First-principles data

When MoO2(SeO3) (P21/c) is calculated with r2SCAN+rVV10, the total magnetic moment per atom is 0.00 μB per atom.

We ran r2SCAN+U on weberite-type Ag2NiCrF7 (Imma) (remark: the magnetic order is undecided) and found that its total magnetic moment per atom is 0.09 μB per atom.

When tetragonal copper tantalum fluoride (Cu9Ta10F60) (I4/m) is calculated with r2SCAN+U (remark: the magnetic order is undecided), the total magnetic moment per atom is 0.01 μB per atom.

We ran r²SCAN on Mg3PN (Pm-3m) and found that its total magnetic moment per atom is 0.00 μB per atom.

When orthorhombic thallium magnesium gallium fluoride (TlMgGaF6) (Imma) is calculated with r²SCAN, the total magnetic moment per atom is 0.00 μB per atom.

When RaAc2O4 (Fd-3m) is calculated with HSE06, the total magnetic moment per atom is 0.00 μB per atom.

We ran r2SCAN+rVV10 on cubic Na3SbSe4 and found that its total magnetic moment per atom is 0.00 μB per atom.

When orthorhombic chromium rhodium oxide (CrRh3O6) (Pbca) is calculated with r2SCAN+U, the total magnetic moment per atom is 0.00 μB per atom.

We ran r2SCAN+rVV10 on orthorhombic zinc nickel sulfide (ZnNi3S4) (Pca21) and found that its total magnetic moment per atom is 0.00 μB per atom.

When triclinic BiGeSe4 (P-1) is calculated with r2SCAN+rVV10, the total magnetic moment per atom is 0.00 μB per atom.

We ran r²SCAN on RhRu2O6 (C2/m) and found that its total magnetic moment per atom is 0.00 μB per atom.

When rhombohedral scandium chromium arsenide (ScCr3As3) (R3m) is calculated with r2SCAN+rVV10, the total magnetic moment per atom is 0.44 μB per atom.